Calculated properties

Within HSE06+SOC, holes in TiMg4N4 in P-1, no. 2 is found to have a Seebeck coefficient S at T = 300 K and doping concentration 1e+18 cm⁻³ of 717 μV K⁻¹, a Seebeck coefficient S at T = 300 K and doping concentration 1e+19 cm⁻³ of 518 μV K⁻¹, a Seebeck coefficient S at T = 300 K and doping concentration 1e+20 cm⁻³ of 322 μV K⁻¹ and a Seebeck coefficient S at T = 300 K and doping concentration 1e+21 cm⁻³ of 136 μV K⁻¹. Holes in BeCdSe2 in Cm, no. 8 was studied in r2SCAN+SOC, where its Seebeck coefficient S at T = 300 K and doping concentration 1e+18 cm⁻³ equals 462 μV K⁻¹, its Seebeck coefficient S at T = 300 K and doping concentration 1e+19 cm⁻³ equals 270 μV K⁻¹, its Seebeck coefficient S at T = 300 K and doping concentration 1e+20 cm⁻³ equals 115 μV K⁻¹ and its Seebeck coefficient S at T = 300 K and doping concentration 1e+21 cm⁻³ equals 35 μV K⁻¹. N-type conduction in Sn4SrTe5 in Immm, no. 71 was studied in r2SCAN+SOC (remark: The undoped crystal's own electrons and holes change the coefficient by 10 μV/K or more up to 10¹⁸ per cm³ at 600 K and up to 10¹⁹ at 900 K, and the second set's often at heavier doping and lower temperature too. Those values hang on the gap, and on giving electrons and holes the same relaxation time. r2SCAN usually makes a gap too narrow. HSE06 gives these bands a gap of 0.48 eV), where its Seebeck coefficient S at T = 300 K and doping concentration 1e+18 cm⁻³ equals -335 μV K⁻¹, its Seebeck coefficient S at T = 300 K and doping concentration 1e+19 cm⁻³ equals -189 μV K⁻¹, its Seebeck coefficient S at T = 300 K and doping concentration 1e+20 cm⁻³ equals -96 μV K⁻¹ and its Seebeck coefficient S at T = 300 K and doping concentration 1e+21 cm⁻³ equals -41 μV K⁻¹. Within r2SCAN+SOC, electrons in In3GaF6 in Fmmm is found to have a Seebeck coefficient S at T = 300 K and doping concentration 1e+18 cm⁻³ of -526 μV K⁻¹, a Seebeck coefficient S at T = 300 K and doping concentration 1e+19 cm⁻³ of -330 μV K⁻¹, a Seebeck coefficient S at T = 300 K and doping concentration 1e+20 cm⁻³ of -159 μV K⁻¹ and a Seebeck coefficient S at T = 300 K and doping concentration 1e+21 cm⁻³ of -47 μV K⁻¹.